DFT results

We ran PBEsol + harmonic transition-state theory on rescaled r²SCAN geometries and vibrations on S migration by the interstitial mechanism in Pt (Fm-3m) (remark: not checked against measurements; run without spin, though r2SCAN would give the crystal moments; the small cell strains the interstitial, raising its energy; the small cell strains the saddle, raising its energy; most of the impurity would be trapped at vacancies, so a measured diffusivity would be lower) and found that its log₁₀ D (D in m²/s) at 100 °C is -18.4, its log₁₀ D (D in m²/s) at 400 °C is -13.1, its log₁₀ D (D in m²/s) at 800 °C is -10.7, its diffusion activation energy Q (from the slope of the Arrhenius plot at 400 °C) is 0.88 eV and its log10 of the diffusion pre-exponential factor D0 (m²/s) at 400 °C is -6.5.